Simulation summary

Formula	Symmetry	Functional	Mean distance from Br to its 2 nearest neighbours [Å]
PdBr2	#15	rev-vdW-DF2	2.462